Relaxed structures from a DFT study of a free-standing (110) film of 2 cation layers cut from non-polar orthorhombic (Pbcn) ZrO2; indexed on a 5.0 × 5.6 × 5.2 Å cell, bare

They can include metastable forms, forms that only their symmetry keeps from distorting, and reference structures, such as a clean host or a free molecule. Many lattices were held, and may come from another functional. Learned potentials proposed many of the starting structures, and made any amorphous part.

A film (16 O and 8 Zr atoms), relaxed in r2SCAN+rVV10:
24
Lattice="5.183 0 0 0 7.5377 0 0 0 20.3" pbc="T T F"
O 2.09 5.397 6.987
O 4.87 0.839 7.353
O 4.541 4.278 7.585
Zr 3.619 6.453 7.715
O 2.448 0.538 7.903
Zr 3.697 2.379 7.866
O 1.842 2.817 8.628
Zr 1.138 4.699 8.572
O 0.051 6.477 9.082
Zr 0.924 0.857 9.219
O 2.786 5.8 9.477
O 4.558 2.23 9.604
O 0.51 4.531 10.698
O 2.281 0.962 10.823
Zr 4.142 5.901 11.082
O 5.015 0.283 11.219
Zr 3.929 2.062 11.728
O 3.225 3.944 11.671
Zr 1.37 4.382 12.436
O 2.619 6.223 12.398
Zr 1.449 0.309 12.584
O 0.526 2.483 12.715
O 0.197 5.921 12.948
O 2.976 1.365 13.313
